the aqueous oxidation of the Si-H bond of Si-H on the dimer of a nine-atom cage cut from Si(100) and capped with H (a cluster model of silicon) by peracetic acid, 3 further explicit waters, etchant at 1 mol/L, one-step oxidation by PBE0-D3(BJ)/SMD//B3LYP-D4 (remark: this method missed its lab check; the change with temperature is unreliable; B3LYP-D4 and ωB97M-V disagree, so the saddle may be misplaced) => log10 of the Eyring rate constant per bond (s⁻¹) at 80 °C and 1 M etchant -4.4
the reaction CH3C(O)2CHC(CH2)O* → CH3C(O)2CHC(CH)O* + H* on Ru(10-15) by harmonic transition-state theory on RPBE//rev-vdW-DF2 => log10 of the forward rate constant in s⁻¹ at 200 °C 2.7, log10 of the forward rate constant in s⁻¹ at 300 °C 4.6, log10 of the forward rate constant in s⁻¹ at 400 °C 5.9, base-10 logarithm of the per-site reverse rate constant in s⁻¹ at 300 °C and unit coverages 5.7
diamond cubic Si [No. 227], Ca interstitial, net spin 1 μB at charge +1 and 2 μB at charge 0 by DFT-r2SCAN (remark: the spin is unsure; this method missed its lab check) => trap level E$_t$ − E$_v$ (+1/0) 0.75 eV, trap depth E$_c$ − E$_t$ (+1/0) 0.02 eV
amorphous In-Ga-Zn-O (In:Ga:Zn = 3:1:2), O atom (neighbours Zn at 1.97 Å (which has 4 O), In at 2.10 Å (6 O), In at 2.16 Å (5 O), In at 2.31 Å (5 O)), defect-free, quenched sample 1, 1 eV broadening, energy scale calibrated to ZnO's measured peak by r2SCAN with a full core hole (remark: such values missed their lab check; a learned potential made the glass) => photon energy at which the O K-edge absorption cross section first reaches 0.25 Mb 531.67 eV, spectral centroid E$_c$ of the oxygen K-edge absorption in the range 528 to 548 eV 538.46 eV, position of the 1st of 4 absorption peaks at the O K edge 533.1 eV, E$_{peak}$ (O K-edge XAS, 2nd of 4 peaks) 535.7 eV, energy position of peak 3 of 4 in the O K-edge absorption spectrum 539.8 eV, 4th peak energy in O K-XANES (of 4 peaks) 545.4 eV
Al–amidinate cleavage in adsorbed [MeC(NMe)2]AlI yielding surface-bound AlI and MeC(NMe)2 fragments on Al/Ni-terminated NiAl(110), Me-amd: N,N'-dimethylacetamidinate by RPBE//rev-vdW-DF2 (remark: only an estimate, as no saddle converged) => intrinsic activation energy of the surface step, from the adsorbed reactant 0.71 eV
amorphous Al2O3 with 7.2 OH per nm², reaction C6H6N* + H2 → aniline + H* at a full inhibitor layer of aniline (bound by aniline + OH* → C6H6N* + H2O; 4.5 per nm²), 1.11 nm² cell, gas at 10 Pa by transition-state theory on rev-vdW-DF2//r2SCAN+rVV10 (remark: r2SCAN+rVV10 missed its lab check on layers' densities and losses; one patch of a glass that a learned potential made; the loss may only thin the layer; the slab has a lower form) => log10 of the net rate per site in s⁻¹ at 150 °C, ignoring competing reactions -17.6, log10 of the net rate per site in s⁻¹ at 250 °C, ignoring competing reactions -13.7, log10 of the net rate per site in s⁻¹ at 350 °C, ignoring competing reactions -11.0, log10 of the net rate per site in s⁻¹ at 450 °C, ignoring competing reactions -9.1
clean Cu(111), reaction Ta(NMe2)5 → C10H29N5Ta* + H* (by C-H scission; Ta(NMe2)5 = pentakis(dimethylamido)tantalum) at a full inhibitor layer of acetylacetone (enol) (bound by Hacac → C5H7O2* + ½ H2; 2.7 per nm²), less one molecule per cell,, 1.48 nm² cell by optB88-vdW//r2SCAN+rVV10 (remark: not checked against measurements; a product has no bond to the surface, and might desorb; the inhibitors move aside, over an unknown barrier) => ΔE$_{rxn}$ (separated reactants → adsorbed products) -0.84 eV
ZnTe [F-43m], Cd on Zn's site at the intrinsic stacking fault on (111), charge 0 by DFT-r2SCAN => net atomic charge of Cd from Bader analysis, site nearest the fault plane 0.59 e, shortest interatomic distance from Cd at the site adjacent to the fault plane (closest site) 2.799 Å, cadmium Bader net charge away from the fault (bulk-like site) 0.58 e, shortest interatomic distance to Cd at a site far from the fault 2.794 Å, defect relaxation volume away from the fault, in the bulk-like region 12.3 Å³